* gas-phase ligand exchange ScCp2Cl + AlCl3 → ScCpCl2 + AlCpCl2: ωB97X-D3(BJ) reaction entropy at 298 K and 1 bar 35.1 J/(mol K), zero-point contribution to the reaction enthalpy -1.3 kJ/mol
* pristine (100) face of TiC, ordered monolayer of the carboxylic acid C9H18O2 (R-COOH → RCOO* + ½ H2, R = octyl), Γ = 5.36 molecules nm⁻², 1/cell: optB88-vdW on rev-vdW-DF2 geometries (remark: not checked against measurements) reaction energy per molecule (from the uncoated surface and the gas, negative if favourable) -2.00 eV
* polar o-phase (Pca21) Hf0.5Zr0.5O2 (001) film with 4 layers of metal ions and vacuum on both sides, polar c axis, alternating Hf/Zr planes, (1×2) surface cell, 1 O²⁻ added to the positive face and as many removed from the negative face per 53 Å²: HSE06 on r2SCAN+rVV10 geometries (remark: not checked against measurements; it may have no barrier to the lower form; only metastable; the k-mesh can miss a band edge) electron affinity (from the bulk band edge, polarization's positive face) 2.72 eV, electron affinity (from the bulk band edge, polarization's negative face) 2.97 eV
* α-cristobalite SiO2(101) surface with 4.9 single silanol groups per nm², band of the Si-O stretch of O bonded to Hf and Si (mixed with the Hf-O stretch of O bonded to Hf and Si; one mode per cell) at the reacting site before the step Hf-O-H* + InMe3 → Hf-O-InMe2* + CH4 (earlier: HfCl4 binds at O-H and loses Cl as HCl, then H2O replaces the grafted group's Cl with OH, releasing HCl (three times)), lateral cell size 1.6 nm²: r2SCAN+rVV10 mean length of the stretching bonds 1.608 Å, Cartesian force constant between the bond's two atoms (along the bond) 26.6 eV/Å², share of the named motion in the band 50 %
* the reaction chd* → cyclo[CH2CHCHCHCHCH]* + H* on Al/Ru-terminated RuAl(110), chd: 1,3-cyclohexadiene: r2SCAN+rVV10//rev-vdW-DF2 (remark: the same calculation in rev-vdW-DF2 missed its lab check; the slab's lower magnetic state isn't used) activation barrier from the adsorbed reactant 0.00 eV, energy of the transition state relative to the gas-phase reactant -2.31 eV
* amorphous SiO2 film on a monolayer of MoS2, Mo atom (bonded to 1 F at 2.20 Å and 5 S at 2.37 to 2.39 Å; bonded to the added F; 3.1 Å into the monolayer MoS2 from the other interface) at an S vacancy with added 2 F (charge 0; 0.8 Å into the monolayer MoS2 from the interface) in a stack: HSE06 ΔSCF on HSE06+D3(BJ) geometries (remark: atoms' shifts narrowly missed their lab check; one small model of the interface) core-level Mo 3d binding-energy shift (relative to the mean line inside the monolayer MoS2 without the defect) 0.43 eV
* gaseous Ni(OH)(iPr-amd)⁻, doublet, anion of: (N,N'-diisopropylacetamidinato)(hydroxo)nickel: ωB97X-D3(BJ) Hirshfeld charge on the Ni atom -0.03 e, Hirshfeld charge on the hydroxo ligand -0.45 e, Hirshfeld charge on the N,N'-diisopropylacetamidinato ligand -0.53 e, Hirshfeld spin population on the Ni atom 0.93, Hirshfeld spin population on the hydroxo ligand 0.04, Hirshfeld spin population on the N,N'-diisopropylacetamidinato ligand 0.03
* initially bare Pd(111), after adsorbing 11.4 O per nm², 0.79 nm² cell: r2SCAN+rVV10 (remark: a rebuilt layer, which a real surface needn't reach; its electronic state is in doubt; r2SCAN+rVV10's magnetism here may be an artefact; this method missed its lab check on level shifts) work function 6.36 eV, change in work function from the unmodified surface 1.10 eV
* polar o-phase (Pca21) ZrO2 (011) film with 8 layers of metal ions and vacuum on both sides, polar axis: c, surface substitution: O by NH, 1 per face, cell area: 38 Å²: r2SCAN on r2SCAN+rVV10 geometries (remark: not checked against measurements; includes the effect of the field from its faces' net charge; it may have no barrier to the lower form; only metastable) excess energy per surface area (mean of both faces, relative to the crystal and free NH3 and H2O at 0 K) 2.174 J/m², energy relative to the bulk monoclinic (P21/c) phase and free NH3 and H2O at 0 K 691.8 meV per cation
* a-In-Ga-O (cation ratio In:Ga = 2:1), O atom (bonded to 4 In; 2.81 Å from the defect) at interstitial H (charge +1; as a hydroxyl; nearest metals In at 2.5 Å, In at 2.6 Å, Ga at 2.6 Å, In at 3.0 Å and In at 3.3 Å): LAK on r2SCAN geometries (remark: such values missed their lab check; a learned potential made the glass) quadrupole coupling C_Q of ¹⁷O 2.11 MHz
* V_Ga near the SiO2/Al0.25Ga0.75N interface on the polar faces of Al0.25Ga0.75N, at 3.2 Å into Al0.25Ga0.75N off interface 1, the Al0.25Ga0.75N (0001) metal-polar face bordering SiO2, with bonds to 4 N: r2SCAN (remark: one site in one model; a broken-symmetry spin state; the same calculation in HSE06 missed its lab check) effective correlation energy U (charge 0) 0.79 eV
* zinc blende indium phosphide [F-43m, cubic], In_P center, overall spin moment 1 μB when the defect charge is -1, 0 μB when it is -2: r2SCAN (remark: one charge would lose its carrier to a band; such values missed their lab check) emission width at 0 K (hole capture at charge -2) 0.13 eV
* InGaZnO4 [P2/m], W on In's site next to a vacancy of Zn, with its cations ordered, on the In site with 6 O neighbours at a mean 2.19 Å, net spin 0 μB at charge +1 and 1 μB at charge 0: DD-r2SCAN (remark: such barriers missed their lab check, and real ones can be far lower) classical capture barrier from the configuration-coordinate curves (electron capture at charge +1) 0.00 eV, Marcus capture barrier (electron capture at charge +1) 0.00 eV, classical capture barrier from the configuration-coordinate curves (hole capture at charge 0) 1.52 eV, Marcus capture barrier (hole capture at charge 0) 1.28 eV
* O-substituted GaSb (F-43m, 1.56% O occupancy on the Sb site, 2.7×10²⁰ cm⁻³), supercell with periodic neutral dopants, lattice constants from r2SCAN+rVV10 for the undoped host, 3m site, no spin-orbit: LAK on r2SCAN geometries (remark: not checked against measurements; another form is close in energy, and other methods may prefer it) calculated mean energy of the impurity band in the gap (above the valence band edge) 0.47 eV, calculated bottom of the impurity band in the gap (above the valence band edge) 0.00 eV, calculated top of the impurity band in the gap (above the valence band edge) 0.61 eV, filling of the impurity band in the gap 50 %, share on O of the impurity band in the gap 5 %, share on O's neighbors of the impurity band in the gap 27 %
* cubic platinum [Fm-3m, cubic], S at a vacancy trap site: RPBE on rescaled r2SCAN geometries (remark: not checked against measurements; run without spin, though r2SCAN would give the crystal moments; the small cell strains the interstitial, raising its energy) log10 of the vacancies per host atom needed to trap half of the S (100 °C) -25.8, log10 of the vacancies per host atom needed to trap half of the S (400 °C) -14.8, log10 of the vacancies per host atom needed to trap half of the S (800 °C) -9.7
* cubic scandium trialuminide [Pm-3m, cubic], random distribution of interstitial hydrogen, 12.0 for every 100 sites of the host lattice, starting from the site picked by a density functional theory search: r2SCAN on PBEsol geometries (remark: the interstitials may not be on their most stable site) change in energy per interstitial (if begun instead on the site that a learned potential chose) -0.03 eV
* orthorhombic antipolar ZrO2 (space group No. 61, Pbca) containing gallium on 6.25% of its cation sites and charge-balancing oxygen vacancies on 1.56% of its O sites, Zr30Ga2O63 SQS supercell, one configuration, matched to the polar phase's (111) plane at +3% biaxial strain, own lowest-energy orientation: HSE06 on r2SCAN+rVV10 geometries (remark: not checked against measurements; the polar phase is strongly distorted) highest filled level relative to the polar Pca21 film's (aligned at the anions) -0.03 eV, lowest empty level relative to the polar Pca21 film's (aligned at the anions) 0.06 eV
* a-In-Zn-O (cation ratio In:Zn = 5:1), In atom (bonded to 6 O at 2.09 to 2.62 Å), defect-free, melt-quenched sample 7: r2SCAN (remark: such values missed their lab check, which had only other elements; a learned potential made the glass) quadrupole coupling C_Q of ¹¹⁵In -295 MHz, field-gradient asymmetry η 0.71
* otherwise H-covered 4H-SiC(11-20), reaction C2H4(g) → C2H4* (addition to dangling bonds; one C atom bonds to each site) at two top atoms that face each other across a trough (bare Si and bare C), 1.07 nm² cell: r2SCAN+rVV10 (remark: this method missed its lab check on barriers; no saddle was found) activation barrier (from the start of the path) 0.00 eV
* AlF3, recoiling F atom, α-AlF3 structure, bonded to 2 Al, 176-atom cell at 0 K, kicked about 3° off [11-20], 39° from pointing at a bonded neighbour, on a line that passes 0.2 Å from the F atom 4.8 Å ahead, one trajectory after a recoil of 22.6 eV: HSE06 on r2SCAN geometries (remark: not checked against measurements) potential energy over the perfect crystal's (at the trajectory's highest frame) 18.13 eV
* elementary step SiH3CH3* → CH3* + SiH3* over the Si termination of NiSi2(111) in the presence of preadsorbed nickel (15.6 atoms/nm²), simulation cell of 1.15 nm² in the surface plane: r2SCAN+rVV10//rev-vdW-DF2 (remark: not checked against measurements) reaction energy (each species adsorbed separately) 0.14 eV
* a-Ga-Zn-O (cation ratio Ga:Zn = 5:1), Ga atom (neighbours O at 1.86, 1.87, 1.96 and 2.18 Å; H at 1.55 Å; nearest metal Ga at 2.77 Å; 1.55 Å from the defect) at interstitial H (charge -1; as H on metal; nearest metals Ga at 1.6 Å, Ga at 2.1 Å, Ga at 2.5 Å, Ga at 3.0 Å and Ga at 3.7 Å): HSE06 ΔSCF on r2SCAN geometries (remark: not checked against measurements; a learned potential made the glass; usually not the lowest form at this charge; includes a lasting rearrangement of the glass; without the cell's charged background, about 0.2 eV higher per unit of positive charge) core-level Ga 2p binding-energy shift (relative to its element's mean in the defect-free film) -0.48 eV
* Ge(110), with one H on each top Ge atom, etch step (*Ge)(*GeH)2Ge(OH) + HF(g) → (*Ge)(*GeH)GeF(OH) + *GeH2 (HF breaking the Ge-Ge chain bond), 1.36 nm² cell: transition-state theory on rev-vdW-DF2//r2SCAN+rVV10 (remark: r2SCAN+rVV10 missed its lab check on barriers) log10 of the rate of crossing the barrier in s⁻¹ (from the gas at 1 Torr, per free site, 25 °C) -20.8, log10 of the rate of crossing the barrier in s⁻¹ (from the gas at 1 Torr, per free site, 250 °C) -10.7, log10 of the rate of crossing the barrier in s⁻¹ (from the gas at 1 Torr, per free site, 600 °C) -5.2, log10 of the rate constant of crossing the barrier in s⁻¹ (from the adsorbed state, 25 °C) -19.3, log10 of the rate constant of crossing the barrier in s⁻¹ (from the adsorbed state, 250 °C) -5.8, log10 of the rate constant of crossing the barrier in s⁻¹ (from the adsorbed state, 600 °C) 1.5
* β-Si3N4(0001) with 6.0 NH2 and 6.0 NH per nm², N atom (in a molecule with no bond to the surface; bonded to 2 C and Zr; accepting an H bond from N; one of 3 alike) of intact adsorbed ZrCp(NMe2)3, coverage 0.67 per nm²: HSE06 ΔSCF on r2SCAN+rVV10 geometries (remark: not checked against measurements) core-level N 1s binding-energy shift (relative to N bonded to 2 C and Zr in gaseous ZrCp(NMe2)3, a mean over 3 such atoms) -0.54 eV